DD-r²SCAN predicts that the F_O–F_O complex in baddeleyite-type HfO2 (in its lowest form at each charge) (remark: not checked against measurements) has a lowest principal value of the elastic dipole (positive if it expands the crystal) (charge 0) of -9.5 eV, a middle principal value of the elastic dipole (positive if it expands the crystal) (charge 0) of 0.5 eV and a highest principal value of the elastic dipole (positive if it expands the crystal) (charge 0) of 2.2 eV. HSE06 predicts that the O_i–P_C complex in 4H-CSi (in its lowest form at each charge) (remark: not checked against measurements) has a lowest principal value of the elastic dipole (positive if it expands the crystal) (charge -1, Fermi level at the valence band top) of 28.9 eV, a middle principal value of the elastic dipole (positive if it expands the crystal) (charge -1, Fermi level at the valence band top) of 30.3 eV and a highest principal value of the elastic dipole (positive if it expands the crystal) (charge -1, Fermi level at the valence band top) of 35.4 eV. DD-r²SCAN predicts that the B_Ga–As_N complex in wurtzite GaN (P63mc) (in its lowest form at each charge) (remark: not checked against measurements) has a lowest principal value of the elastic dipole (positive if it expands the crystal) (charge +2, Fermi level at the valence band top) of 2.3 eV, a middle principal value of the elastic dipole (positive if it expands the crystal) (charge +2, Fermi level at the valence band top) of 9.2 eV and a highest principal value of the elastic dipole (positive if it expands the crystal) (charge +2, Fermi level at the valence band top) of 19.7 eV. HSE06 predicts that the In_Si–Al_Si complex in c-Si (in its lowest form at each charge) (remark: the pair may not be bound) has a lowest principal value of the elastic dipole (positive if it expands the crystal) (charge -2, Fermi level at the valence band top) of 9.7 eV, a middle principal value of the elastic dipole (positive if it expands the crystal) (charge -2, Fermi level at the valence band top) of 10.3 eV and a highest principal value of the elastic dipole (positive if it expands the crystal) (charge -2, Fermi level at the valence band top) of 10.3 eV. HSE06 predicts that Pd on Al's site in wurtzite AlN (P63mc) (in its lowest form at each charge) (remark: not checked against measurements) has a lowest principal value of the elastic dipole (positive if it expands the crystal) (charge -1, Fermi level at the valence band top) of 3.8 eV, a middle principal value of the elastic dipole (positive if it expands the crystal) (charge -1, Fermi level at the valence band top) of 13.0 eV and a highest principal value of the elastic dipole (positive if it expands the crystal) (charge -1, Fermi level at the valence band top) of 18.1 eV. DD-r²SCAN predicts that the F_O–C_O complex in monoclinic Ga2O3 (in its lowest form at each charge) (remark: not checked against measurements) has a lowest principal value of the elastic dipole (positive if it expands the crystal) (charge -1, Fermi level at the valence band top) of 11.5 eV, a middle principal value of the elastic dipole (positive if it expands the crystal) (charge -1, Fermi level at the valence band top) of 15.6 eV and a highest principal value of the elastic dipole (positive if it expands the crystal) (charge -1, Fermi level at the valence band top) of 16.3 eV. DD-r²SCAN predicts that interstitial O in HfZrO4 (Pc) (an ordered alloy, in its lowest form at each charge) (remark: not checked against measurements) has a lowest principal value of the elastic dipole (positive if it expands the crystal) (charge 0) of 0.7 eV, a middle principal value of the elastic dipole (positive if it expands the crystal) (charge 0) of 8.9 eV and a highest principal value of the elastic dipole (positive if it expands the crystal) (charge 0) of 15.9 eV. DD-r²SCAN predicts that the V_O–F_O complex in sapphire (Al2O3) (in its lowest form at each charge) (remark: not checked against measurements) has a lowest principal value of the elastic dipole (positive if it expands the crystal) (charge -1, Fermi level at the valence band top) of 5.5 eV, a middle principal value of the elastic dipole (positive if it expands the crystal) (charge -1, Fermi level at the valence band top) of 10.9 eV and a highest principal value of the elastic dipole (positive if it expands the crystal) (charge -1, Fermi level at the valence band top) of 26.5 eV.